Simulation summary

Task: estimate the r2SCAN ΔSCF result for a hydroxyl's O at interstitial H (charge -1; with two electrons trapped on metals) in amorphous mixed oxide of indium, gallium and zinc in the atomic proportions 2:1:1 (remark: a learned potential made the glass; without the cell's charged background, about 0.2 eV higher per unit of positive charge; most sites may ionize in a larger cell; some sites aren't minima in HSE06; most sites include a lasting rearrangement of the glass; most sites are probably less stable than at charge +1).
Answer: O 1s XPS binding-energy shift from the element's mean in the defect-free film (33-site average) 1.11 eV, lowest of 33 site-resolved oxygen 1s binding-energy shifts, with the oxygen mean in the defect-free film taken as zero 0.13 eV, O 1s BE shift vs. the defect-free film's O mean (highest of 33 sites) 2.46 eV and chemical shift of the O 1s binding energy with respect to its average in the defect-free film, averaged over the 6 O atoms bound to 2 In and 1 Zn 1.19 eV

Q: What does r2SCAN ΔSCF on HSE06 geometries give for an O atom (bonded to 1 Al at 1.76 Å and 2 In at 2.00 to 2.15 Å; 4.5 Å from the defect's centre; 2.0 Å into the amorphous InGaZnO4 from the interface) at an O vacancy with added 2 Cl (charge +2; 1.2 Å into the amorphous InGaZnO4 from the interface) in a stack of amorphous Al2O3 on amorphous InGaZnO4 (remark: atoms' shifts narrowly missed their lab check; one small model of the interface; includes a wider rearrangement of the stack)?
A: The O 1s BE shift (reference: mean peak position inside the amorphous InGaZnO4, defect absent) is -0.25 eV.

Q: What does r2SCAN ΔSCF give for P on Si's site next to a vacancy of O in HfSiO4 (space group I41/amd) (charge -1, atom: O with 1 P at 1.65 Å and 2 Hf at 2.12 to 2.30 Å, 1.6 Å from the defect) (remark: such values missed their lab check)?
A: The change in oxygen 1s binding energy from its perfect-crystal value is -0.46 eV, the O 1s BE shift due to initial-state effects, relative to the perfect lattice is -0.04 eV and the final-state relaxation contribution to the O 1s BE shift from the perfect-lattice value is -0.42 eV.

Q: What does PBEsol ΔSCF on r2SCAN+rVV10 geometries give for an O atom (in CH2O2; bonded to H and C) of reacted HCOOH (inserted into a surface Si-Si bond) on dimerized Si(100) (2×1) fully covered by NH2/H pairs, one per dimer, with the NH2 groups in line along one side of the row (adsorbate coverage of 0.85 per nm²) (remark: not checked against measurements; other products may be lower)?
A: The binding-energy shift ΔEb of the O 1s photoemission peak, taking O attached to both H and C in gas-phase HCOOH as zero is -3.98 eV.

Task: estimate the PBEsol ΔSCF on r2SCAN geometries result for an added O atom (bonded to 6 Ti at 2.15 to 2.48 Å; 4.4 Å into the electrode from the electrode's outer plane) at O on N's site (4.4 Å into the electrode from the electrode's outer plane) in a stack of m-phase HfO2(010) film between TiN(001) contacts with 7.5 added oxygen atoms per square nanometer (remark: atoms' shifts narrowly missed their lab check; one small model of the interface; the shift's zero is unsure by a few tenths of an eV; includes this model's interface dipole).
Answer: O 1s BE shift (zero at the mean line of defect-free monoclinic HfO2(010), 3–5.5 Å from the metal) 0.21 eV, initial-state contribution to the O 1s core-level shift relative to the average line 3 to 5.5 Å from the metal in defect-free monoclinic HfO2(010) 1.19 eV and final-state part of the O 1s CLS vs. the mean line in pristine m-HfO2(010) at 3–5.5 Å from the metal -0.98 eV

Q: What does HSE06 ΔSCF give for an O atom (bonded to 2 Si at 1.66 to 1.67 Å and 1 La at 2.71 Å; 2.5 Å from the defect's centre; at the SiO2/HfO2 interface nearest the channel's upper face) at an O vacancy with added F (charge +1; at the SiO2/HfO2 interface nearest the channel's upper face) in a stack of La-doped HfO2/SiO2 on Si(001) (remark: atoms' shifts narrowly missed their lab check; one small model of the interface)?
A: The O 1s core-level shift (CLS) referenced to the mean binding energy within the a-SiO2 on the channel's upper side in the absence of the defect is 0.98 eV.

Q: What does r2SCAN ΔSCF give for Sn on Hf's site next to Sn on Hf's site in monoclinic HfO2 (space group P21/c) (charge -2, atom: O with 2 Sn at 1.98 to 2.17 Å and 1 Hf at 2.06 Å, 2.0 Å from the defect) (remark: such values missed their lab check)?
A: The O 1s XPS chemical shift vs. the equivalent site in the defect-free crystal is -0.59 eV, the O 1s BE shift referenced to the mean over O sites in the pristine host is -0.83 eV, the O 1s initial-state CLS vs. the equivalent site in defect-free bulk is -0.38 eV and the final-state contribution to the O 1s core-level shift relative to the same site in the perfect crystal is -0.21 eV.

Q: What does RPBE ΔSCF on r2SCAN+rVV10 geometries give for an O atom (bonded to C, and to Ti of the surface; one of 4 alike) of intact adsorbed dicobalt hexacarbonyl tert-butylacetylene on bare C54-TiSi2(001) (coverage 0.64 per nm²) (remark: not checked against measurements; the thin slab distorts; the surface is metastable, as it has a lower form; partly dissociated, with a bond stretched by over 18%)?
A: The ΔEB(O 1s) + Φ(adsorbate-free surface), relative to gaseous Co2(CO)6(HC≡CtBu), O bonded to C is -4.95 eV.

Q: What does HSE06 ΔSCF on r2SCAN geometries give for an O atom (of a hydroxyl; neighbours Zn at 1.99 Å (which has 4 O), In at 2.30 Å (6 O), In at 2.46 Å (6 O); H at 0.983 Å; 0.98 Å from the defect) at interstitial H (charge +1; as a hydroxyl; nearest metals Zn at 2.4 Å, Zn at 2.6 Å, In at 2.7 Å, In at 2.9 Å and In at 2.9 Å) in amorphous oxide of In and Zn in the atomic ratio 2:1 (remark: a learned potential made the glass; without the cell's charged background, about 0.2 eV higher per unit of positive charge)?
A: The oxygen 1s core-level binding energy minus its mean value in the film without defects is 1.85 eV.

Task: estimate the LAK ΔSCF on r2SCAN geometries result for an O atom (neighbours Ga at 1.83 Å (which has 4 O), Zn at 1.92 Å (4 O), In at 2.12 Å (5 O); 2.49 Å from the defect) at an O vacancy with one H 2.4 Å away (charge -1; as H on metal; the missing O was bonded to 1 In, 1 Ga and 2 Zn; the metals nearest to the vacant site are In at 1.7 Å, In at 1.9 Å, Ga at 2.5 Å, In at 2.5 Å and In at 3.4 Å) in amorphous mixed oxide of indium, gallium and zinc in the atomic proportions 3:2:1 (remark: not checked against measurements; a learned potential made the glass; it may ionize in a larger cell; metals trap two of the electrons, and in HSE06 such forms are almost never as stable as charge +1; without the cell's charged background, about 0.2 eV higher per unit of positive charge).
Answer: oxygen 1s core-level binding energy minus its mean value in the film without defects -0.56 eV

Task: estimate the r2SCAN ΔSCF result for an O atom (neighbours Ga at 1.89 Å (which has 4 O), Zn at 2.02 Å (4 O), Zn at 2.04 Å (4 O), In at 2.13 Å (5 O); 2.64 Å from the defect) at an O vacancy (charge +2; the missing O was bonded to 2 In and 2 Ga; nearest metals Ga at 2.2 Å, In at 2.4 Å, In at 2.5 Å, Ga at 3.0 Å and Ga at 3.3 Å) in amorphous mixed oxide of indium, gallium and zinc in the atomic proportions 2:3:1 (remark: not checked against measurements; a learned potential made the glass; without the cell's charged background, about 0.2 eV higher per unit of positive charge).
Answer: oxygen 1s core-level binding energy minus its mean value in the film without defects 1.07 eV

Q: What does r2SCAN ΔSCF on HSE06 geometries give for an O atom (bonded to 3 Al at 1.79 to 1.96 Å; 4.8 Å from the defect's centre; 4.0 Å into the amorphous Al2O3 from the interface at the C face (000-1) of 4H-SiC) at an O vacancy (charge -2; 1.8 Å into the amorphous Al2O3 from the interface at the C face (000-1) of 4H-SiC) in a stack of Al2O3 on 4H-SiC(0001) (remark: atoms' shifts narrowly missed their lab check; one small model of the interface)?
A: The XPS binding-energy shift of O 1s from the same atom's defect-free value is -0.53 eV.

Q: What does HSE06 ΔSCF on r2SCAN geometries give for an O atom (neighbours Ga at 1.89 Å (which has 3 O), Ga at 1.89 Å (4 O), Zn at 1.95 Å (4 O); 3.06 Å from the defect) at an O vacancy (charge 0; the missing O was bonded to 3 Ga; nearest metals Ga at 1.3 Å, Ga at 1.8 Å, Ga at 2.9 Å, Zn at 3.4 Å and Ga at 3.5 Å) in amorphous oxide of Ga and Zn in the atomic ratio 2:1 (remark: not checked against measurements; a learned potential made the glass; includes a lasting rearrangement of the glass)?
A: The oxygen 1s core-level binding energy minus its mean value in the film without defects is -0.49 eV.

Q: What does LAK ΔSCF on r2SCAN geometries give for an O atom (of a hydroxyl; neighbours Ga at 1.87 Å (which has 4 O), In at 2.25 Å (6 O); H at 0.971 Å; 0.97 Å from the defect) at interstitial H (charge +1; as a hydroxyl; nearest metals Ga at 2.3 Å, In at 2.8 Å, Ga at 3.0 Å, Zn at 3.1 Å and Ga at 3.2 Å) in amorphous mixed oxide of indium, gallium and zinc in the atomic proportions 1:4:1 (remark: a learned potential made the glass; includes a lasting rearrangement of the glass; without the cell's charged background, about 0.2 eV higher per unit of positive charge)?
A: The oxygen 1s core-level binding energy minus its mean value in the film without defects is 1.56 eV.

Q: What does HSE06 ΔSCF on r2SCAN geometries give for Sr substituting for La (SrLa) in hexagonal La2O3 (space group P-3m1) (charge -1, atom: O with 3 La at 2.33 to 2.41 Å and 1 Sr at 2.44 Å, 2.4 Å from the defect) (remark: such values missed their lab check)?
A: The O 1s XPS chemical shift vs. the equivalent site in the defect-free crystal is -0.30 eV and the O 1s BE shift referenced to the mean over O sites in the pristine host is -0.17 eV.

Q: What does HSE06 ΔSCF on r2SCAN geometries give for an O atom (neighbours In at 2.08 Å (which has 5 O), In at 2.10 Å (6 O), In at 2.13 Å (5 O); 2.38 Å from the defect) at an O vacancy (charge +2; the missing O was bonded to 3 In and 1 Ga; nearest metals In at 2.1 Å, Ga at 2.2 Å, In at 2.3 Å, In at 2.6 Å and Ga at 3.4 Å) in amorphous In-Ga oxide (In:Ga = 1:1) (remark: not checked against measurements; a learned potential made the glass; without the cell's charged background, about 0.2 eV higher per unit of positive charge)?
A: The oxygen 1s core-level binding energy minus its mean value in the film without defects is -0.09 eV.

Q: What does PBEsol ΔSCF on r2SCAN+rVV10 geometries give for an O atom (in C5HF6O2; bonded to C, and to Si of the surface; one of 2 alike) of reacted hexafluoroacetylacetone (enol) (split into C5HF6O2 (on N and Si) and H (on N)) on β-Si3N4 (0001) surface without adsorbates (adsorbate coverage of 0.67 per nm²) (remark: not checked against measurements; the surface is metastable, as it has a lower form; other products may be lower)?
A: The O 1s binding energy shift with respect to O bonded to C in Hhfac vapor is -1.22 eV.

Task: estimate the PBEsol ΔSCF on HSE06 geometries result for an O atom (bonded to 3 Hf at 2.04 to 2.15 Å; 4.3 Å into the amorphous HfO2 from the interface) in a stack of amorphous HfO2 on amorphous In3GaZn2O8 (remark: atoms' shifts narrowly missed their lab check; one small model of the interface).
Answer: O 1s core-electron binding energy shift (ΔCEBE), with the a-HfO2 interior average set to zero 0.08 eV, O 1s BE shift due to initial-state effects, relative to the average BE inside the a-HfO2 layer 0.01 eV and ΔBE(O 1s) from final-state screening (vs. a-HfO2 interior average) 0.07 eV

Q: What does PBEsol ΔSCF on HSE06 geometries give for an O atom (bonded to 2 Al at 1.70 to 1.76 Å with an angle of 145°; 4.4 Å from the defect's centre; 5.5 Å into the amorphous Al2O3 from the other interface) at an O vacancy (charge 0; 4.2 Å into the amorphous Al2O3 from the interface) in a stack of a-HfO2-coated a-Al2O3 (remark: atoms' shifts narrowly missed their lab check; one small model of the interface; not converged with the cell's size)?
A: The O 1s BE shift (reference: mean peak position inside the amorphous Al2O3, defect absent) is -0.68 eV and the O 1s initial-state shift with respect to the average binding energy in the interior of the amorphous Al2O3 without the defect is -0.70 eV.

Q: What does r2SCAN ΔSCF give for F substituting for O (FO) in wurtzite BeO (space group P63mc) (charge -1, atom: O with 3 Be at 1.57 Å, 5.1 Å from the defect) (remark: such values missed their lab check)?
A: The change in oxygen 1s binding energy from its perfect-crystal value is -1.71 eV, the O 1s BE shift due to initial-state effects, relative to the perfect lattice is -1.67 eV and the final-state relaxation contribution to the O 1s BE shift from the perfect-lattice value is -0.04 eV.

Task: estimate the HSE06 ΔSCF on r2SCAN geometries result for Be substituting for Zr (BeZr) in m-ZrO2 (charge 0, atom: O with 1 O at 1.48 Å and 1 Zr at 2.15 Å, 1.9 Å from the defect) (remark: such values missed their lab check; metastable, as the same atoms form a lower defect).
Answer: O 1s XPS chemical shift vs. the equivalent site in the defect-free crystal 1.67 eV and O 1s BE shift referenced to the mean over O sites in the pristine host 1.42 eV

Task: estimate the RPBE ΔSCF on r2SCAN+rVV10 geometries result for an O atom (bonded to N) of intact adsorbed NO on bare Cu(100) (coverage 0.99 per nm²) (remark: not checked against measurements).
Answer: shift in O 1s core ionisation energy (binding energy plus adsorbate-free surface work function) relative to oxygen attached to 2 H in H2O gas -5.40 eV

Q: What does HSE06 ΔSCF give for an O atom (bonded to 2 Si at 1.61 to 1.65 Å with an angle of 142°; 2.7 Å from the defect's centre; 1.0 Å into the amorphous SiO2 from the interface) at an O vacancy with added N (charge 0; spin moment 1 μB; 1.8 Å into the amorphous SiO2 from the interface) in a stack of model 2 of an amorphous SiO2 film on amorphous InGaZnO4 (remark: atoms' shifts narrowly missed their lab check; one small model of the interface; the mean of any spin-split line)?
A: The XPS binding-energy shift of O 1s from the same atom's defect-free value is -0.01 eV.

Task: estimate the HSE06 ΔSCF on r2SCAN geometries result for the O atom (of those within 4 Å) whose 1s level changes most at an O vacancy (charge +2) in amorphous oxide of Ga and Zn in the atomic ratio 1:5 (remark: not checked against measurements; a learned potential made the glass; without the cell's charged background, about 0.2 eV higher per unit of positive charge; some sites include a lasting rearrangement of the glass).
Answer: O 1s BE shift vs. the defect-free film's O mean (average of the 7 sites with 4 Zn as bonded neighbors) 0.53 eV